Computed values

When Zn2GaPN4 (I-4) is calculated with optB86b-vdW+U, the volume per atom is 11 A^3/atom. We ran DFT (r2SCAN) on Hg4SSe3 (Amm2, orthorhombic) (uniaxial [010] strain of -3%) and found that its volume per atom is 30 A^3/atom. We ran DFT (PBEsol) on Ca2ScAgO4 (P4/mmm) and found that its volume per atom is 16 A^3/atom. When BeGaAlSe4 (I-4) (-1.6% biaxial strain in the (001) plane) is calculated with hybrid DFT (HSE06), the volume per atom is 22 A^3/atom. When Cd3In3P3SSe2 (Cm, monoclinic) (under an applied pressure of 0.5 GPa) is calculated with DFT (PBEsol), the volume per atom is 26 A^3/atom. We ran DFT (r2SCAN) on Mg5ZnO6 (P-4m2) (at 6 GPa) and found that its volume per atom is 14 A^3/atom. When Cr3N2 (R-3m, rhombohedral) is calculated with DFT (LDA), the volume per atom is 8 A^3/atom. We ran DFT (r2SCAN) on AlAs2Ga3P2 (P3m1, trigonal) (uniaxial [1-100] strain of +0.8%) and found that its volume per atom is 22 A^3/atom.